Computed values

[r2SCAN+rVV10] monoclinic NpI2Br2 (P2/m): mean electron mass = 20.00 electron masses
[DFT-r2SCAN] monoclinic Au5Cu2La4 (P2/m): absorption of a small sphere in water (400 to 700 nm) = 27 μm²/μm³, absorption of a small sphere in water (700 to 1350 nm) = 5.4 μm²/μm³